Computed values

With GGA-PBEsol, we obtain for Ca1 O4 Sr1 Zn2 (Pmn2_1) (remark: doubtful) a reciprocal of the direction-averaged inverse hole effective mass of 2.530 mₑ.
Calculations on Au4 I8 In1 K2 Tl1 (P222) with MGGAC yield a reciprocal of the direction-averaged inverse hole effective mass of 1.234 mₑ.
Calculations on KLiCdO2 (C2/m) with mBJ (remark: doubtful) yield a reciprocal of the direction-averaged inverse hole effective mass of 2.518 mₑ.
Calculations on Na2 S4 Sb1 Sc1 (P2/m) with GGA-PBEsol (remark: doubtful) yield a reciprocal of the direction-averaged inverse hole effective mass of 0.387 mₑ.
With r²SCAN, we obtain for Ba4HfSn3O12 (R-3m) a reciprocal of the direction-averaged inverse hole effective mass of 1.739 mₑ.
Calculations on Ba1 Ca4 P2 Sb2 Sr1 (I4mm) with SCAN+rVV10 (remark: doubtful) yield a reciprocal of the direction-averaged inverse hole effective mass of 2.102 mₑ.
Calculations on Li2PdI6 (P-31m) with SCAN yield a reciprocal of the direction-averaged inverse hole effective mass of 0.686 mₑ.
Calculations on Br4 Cl8 Cs1 Rb3 Te2 (P-4m2) with r²SCAN yield a reciprocal of the direction-averaged inverse hole effective mass of 1.358 mₑ and a formation energy referenced to the I4/mmm phases of Cs2TeCl4Br2 and Rb2TeCl4Br2 of 0.894 meV atom⁻¹.
Calculations on Br4 Cl2 Se1 Tl2 (I4/m) with LDA (remark: doubtful) yield a reciprocal of the direction-averaged inverse hole effective mass of 0.968 mₑ.
With r²SCAN+D3(BJ), we obtain for Hf3SSe5 (Cm) a reciprocal of the direction-averaged inverse hole effective mass of 0.347 mₑ.
Calculations on As3 Be2 P1 Si2 (C2) with LDA yield a reciprocal of the direction-averaged inverse hole effective mass of 0.251 mₑ.
With TASK, we obtain for Ca3 Mg1 O8 (R-3) a reciprocal of the direction-averaged inverse hole effective mass of 2.339 mₑ.
Calculations on H3 Li1 O1 S1 (C2/m) with SG4 (remark: doubtful) yield a reciprocal of the direction-averaged inverse hole effective mass of 1.698 mₑ.
With r²SCAN+D3(BJ), we obtain for Br3 I5 Li2 Y2 (Cm) (remark: doubtful) a reciprocal of the direction-averaged inverse hole effective mass of 1.143 mₑ.
Calculations on F5 H1 Hf1 K2 (Amm2) with HSE (remark: doubtful) yield a reciprocal of the direction-averaged inverse hole effective mass of 6.956 mₑ.
Calculations on Cu1 Hf1 N1 S1 (R-3m) with GGA-PBEsol yield a reciprocal of the direction-averaged inverse hole effective mass of 0.808 mₑ, a Voigt–Reuss–Hill shear modulus of 61.33 GPa, a Young's modulus E in the Hill approximation of 162.8 GPa, an elastic constant C11 of 243.8 GPa and an elastic constant C12 of 148.5 GPa.
With LDA, we obtain for Cs2CdSnTe4 (I-42m) a reciprocal of the direction-averaged inverse hole effective mass of 0.498 mₑ.
Calculations on GaAl2Te3 (C2/m) with LDA yield a reciprocal of the direction-averaged inverse hole effective mass of 0.414 mₑ.
Calculations on Ag1 Cl6 Co1 Rb2 (P-3m1) with GGA-PBEsol yield a reciprocal of the direction-averaged inverse hole effective mass of 2.846 mₑ, a Voigt–Reuss–Hill shear modulus of 5.94 GPa, a Young's modulus E in the Hill approximation of 15.37 GPa, an elastic constant C11 of 27.61 GPa and an elastic constant C12 of 8.60 GPa.
Calculations on Cl6 Cs1 V1 (C2/m) with MS0 (remark: doubtful) yield a reciprocal of the direction-averaged inverse hole effective mass of 3.280 mₑ.
Calculations on Yb6O6SeS2 (P-31m) with GGA-PBEsol yield a reciprocal of the direction-averaged inverse hole effective mass of 0.740 mₑ, a Voigt–Reuss–Hill shear modulus of 76.08 GPa, a Young's modulus E in the Hill approximation of 192.6 GPa, a max. Γ phonon freq. (computed cell) of 531.1 cm⁻¹, a 50th-percentile optical transition energy of 7.295 eV and a formation energy referenced to the P-3m1 phases of Yb2O2Se and Yb2O2S of 5.063 meV atom⁻¹.
Calculations on Cd1 Cu2 Ge1 S3 Se1 (Cm) with mBEEF yield a reciprocal of the direction-averaged inverse hole effective mass of 0.410 mₑ.
Calculations on N8 Si5 Sn1 (Pm) with r²SCAN yield a reciprocal of the direction-averaged inverse hole effective mass of 1.220 mₑ and a formation energy referenced to the P63/m phases of Si3N4 and Sn3N4 of 100.0 meV atom⁻¹.
Calculations on Lu2Cu2SrPbSe6 (Amm2) with HISS yield a reciprocal of the direction-averaged inverse hole effective mass of 1.115 mₑ and a formation energy referenced to the Cmcm phases of LuCuPbSe3 and LuCuSrSe3 of -0.069 meV atom⁻¹.